Computed values

crystal	symmetry	method	result
Cu2O5Sr2	Ima2	r2SCAN meta-GGA	Bader partial charge averaged over Sr sites 1.61 e; Bader partial charge averaged over Cu sites 1.27 e; Bader partial charge averaged over O sites -1.15 e
Rh5Si4Sr2	Fmmm	r2SCAN meta-GGA	Bader partial charge averaged over Sr sites 1.42 e; Bader partial charge averaged over Rh sites -1.03 e; Bader partial charge averaged over Si sites 0.57 e
GaSrZn11	C2/m	r2SCAN meta-GGA	Bader partial charge averaged over Sr sites 1.28 e; Bader partial charge averaged over Zn sites -0.09 e; Bader partial charge averaged over Ga sites -0.25 e
La11Mg9Pd4	Cmmm	r2SCAN meta-GGA	Bader partial charge averaged over La sites 0.90 e; Bader partial charge averaged over Mg sites -0.17 e; Bader partial charge averaged over Pd sites -2.11 e
MoSc8	I4/mmm	r2SCAN meta-GGA	Bader partial charge averaged over Sc sites 0.53 e; Bader partial charge averaged over Mo sites -3.76 e
CsH4K	P1	r2SCAN meta-GGA	Bader partial charge averaged over Cs sites 0.78 e; Bader partial charge averaged over K sites 0.81 e; Bader partial charge averaged over H sites -0.40 e
B4Ga3NdO12	R32	r2SCAN meta-GGA	Bader partial charge averaged over Nd sites 2.30 e; Bader partial charge averaged over Ga sites 2.09 e; Bader partial charge averaged over B sites 2.43 e; Bader partial charge averaged over O sites -1.52 e
C6H11NO4	C2	r²SCAN+rVV10	Bader partial charge averaged over C sites 0.69 e; Bader partial charge averaged over H sites 0.18 e; Bader partial charge averaged over O sites -1.24 e; Bader partial charge averaged over N sites -1.18 e
TiVGeC	P63mc	r2SCAN meta-GGA	Bader partial charge averaged over Ti sites 1.51 e; Bader partial charge averaged over V sites 1.29 e; Bader partial charge averaged over Ge sites -0.90 e; Bader partial charge averaged over C sites -1.90 e
AuBr8Te	P-1	r²SCAN+rVV10	Bader partial charge averaged over Au sites 0.53 e; Bader partial charge averaged over Te sites 1.42 e; Bader partial charge averaged over Br sites -0.24 e
N2SbSc3	P6_3/mmc	r2SCAN meta-GGA	Bader partial charge averaged over Sc sites 1.68 e; Bader partial charge averaged over Sb sites -1.08 e; Bader partial charge averaged over N sites -1.98 e
C36 TiCo2	P63/mmc	r2SCAN meta-GGA	Bader partial charge averaged over Ti sites 1.33 e; Bader partial charge averaged over Co sites -0.67 e
Eu6IO12	R-3	r2SCAN meta-GGA	Bader partial charge averaged over Eu sites 2.00 e; Bader partial charge averaged over I sites 3.56 e; Bader partial charge averaged over O sites -1.30 e
Cu2GaHoO7Sr2	Ima2	r²SCAN+U	Bader partial charge averaged over Sr sites 1.61 e; Bader partial charge averaged over Ho sites 2.20 e; Bader partial charge averaged over Cu sites 1.10 e; Bader partial charge averaged over Ga sites 1.84 e; Bader partial charge averaged over O sites -1.35 e
InLa3Te6	Cmc2_1	r²SCAN+rVV10	Bader partial charge averaged over La sites 1.74 e; Bader partial charge averaged over In sites 0.82 e; Bader partial charge averaged over Te sites -1.01 e
CsF6SrV	Imma	r²SCAN+U	Bader partial charge averaged over Cs sites 0.94 e; Bader partial charge averaged over Sr sites 1.73 e; Bader partial charge averaged over V sites 2.11 e; Bader partial charge averaged over F sites -0.80 e
Ni14PSi	P4/mmm	r2SCAN meta-GGA	Bader partial charge averaged over Ni sites 0.00 e; Bader partial charge averaged over Si sites 0.41 e; Bader partial charge averaged over P sites -0.37 e
F6Fr2RbY	Fm-3m	r2SCAN meta-GGA	Bader partial charge averaged over Fr sites 0.94 e; Bader partial charge averaged over Rb sites 0.90 e; Bader partial charge averaged over Y sites 2.35 e; Bader partial charge averaged over F sites -0.85 e
Ba2MgSnSe5	Cmc21	r²SCAN+rVV10	Bader partial charge averaged over Ba sites 1.45 e; Bader partial charge averaged over Mg sites 1.66 e; Bader partial charge averaged over Sn sites 1.25 e; Bader partial charge averaged over Se sites -1.16 e
La2Pt2ScZr	Ibam	r2SCAN meta-GGA	Bader partial charge averaged over La sites 1.16 e; Bader partial charge averaged over Sc sites 1.52 e; Bader partial charge averaged over Zr sites 1.45 e; Bader partial charge averaged over Pt sites -2.65 e
F2Ge	Pnma	r²SCAN+rVV10	Bader partial charge averaged over Ge sites 1.54 e; Bader partial charge averaged over F sites -0.77 e
As2La4SeSi	P2/m	r²SCAN+rVV10	Bader partial charge averaged over La sites 1.62 e; Bader partial charge averaged over Si sites -1.75 e; Bader partial charge averaged over As sites -1.68 e; Bader partial charge averaged over Se sites -1.38 e
Ag2Sb3Se2Te3	I4/mmm	r²SCAN+rVV10	Bader partial charge averaged over Ag sites 0.34 e; Bader partial charge averaged over Sb sites 0.55 e; Bader partial charge averaged over Te sites -0.36 e; Bader partial charge averaged over Se sites -0.63 e
AlAu2BaSe4	I222	r²SCAN+rVV10	Bader partial charge averaged over Ba sites 1.49 e; Bader partial charge averaged over Au sites 0.06 e; Bader partial charge averaged over Al sites 2.22 e; Bader partial charge averaged over Se sites -0.96 e
Ba3Ga2TiO8	P-3m1	r2SCAN meta-GGA	Bader partial charge averaged over Ba sites 1.58 e; Bader partial charge averaged over Ga sites 1.86 e; Bader partial charge averaged over Ti sites 2.35 e; Bader partial charge averaged over O sites -1.35 e
TiMnGa2	P4/mmm	r2SCAN meta-GGA	Bader partial charge averaged over Ti sites 0.94 e; Bader partial charge averaged over Mn sites 0.34 e; Bader partial charge averaged over Ga sites -0.64 e
LiNa3O6Sn2	C2/m	r2SCAN meta-GGA	Bader partial charge averaged over Na sites 0.87 e; Bader partial charge averaged over Li sites 0.91 e; Bader partial charge averaged over Sn sites 2.48 e; Bader partial charge averaged over O sites -1.41 e
Pd3Zn	I4/mmm	r2SCAN meta-GGA	Bader partial charge averaged over Pd sites -0.19 e; Bader partial charge averaged over Zn sites 0.57 e
TiCrAl	Amm2	r2SCAN meta-GGA	Bader partial charge averaged over Ti sites 1.08 e; Bader partial charge averaged over Cr sites -0.78 e; Bader partial charge averaged over Al sites -0.30 e
AlCs3P2	P2_1/c	r²SCAN+rVV10	Bader partial charge averaged over Cs sites 0.71 e; Bader partial charge averaged over Al sites 1.96 e; Bader partial charge averaged over P sites -2.05 e
K2PmTbSe4	P2/m	r²SCAN+rVV10	Bader partial charge averaged over K sites 0.80 e; Bader partial charge averaged over Pm sites 1.88 e; Bader partial charge averaged over Tb sites 1.90 e; Bader partial charge averaged over Se sites -1.34 e
Li3PaTe6Ti2	C2/m	r²SCAN+rVV10	Bader partial charge averaged over Li sites 0.90 e; Bader partial charge averaged over Pa sites 1.83 e; Bader partial charge averaged over Ti sites 1.35 e; Bader partial charge averaged over Te sites -1.20 e